DFT results

V₃S (space group I4̄2m, tetragonal) was studied in PBEsol+DMFT, where its largest lasting moment of a d shell in the paramagnet equals 0.227 μB, its largest instantaneous moment of a d shell equals 1.903 μB and its mass enhancement of the quasiparticles equals 1.332.
C₁₀H₁₀Br₆IN₂P (space group C2/m, monoclinic) was studied in SOGGA, where its mean electron effective mass equals 0.75 m_e.